Co impurity at the fcc Ir Σ9 (221)[11̄0] symmetric tilt GB, sitting substitutionally on Ir positions, solute excess counted as 4.51 solute atoms per nm² by DFT-LDA → magnetic moment of the Co impurity 1.47 μB